α-cristobalite SiO2(101) surface with 4.9 single silanol groups per nm², C atom (in C6H18N3Si; bonded to 3 H and N; one of 6 alike) of the adsorbed product of the step O-H* + SiH(NMe2)3 → O-Si(NMe2)3* + H2, areal coverage of 0.61 per square nanometer | r2SCAN ΔSCF on r2SCAN+rVV10 geometries (remark: its lab check passed, but had no case like this; the product may have lower forms) | core-level C 1s binding energy (from the vacuum level of the adsorbate-free surface, calibrated to one measured line) 291.18 eV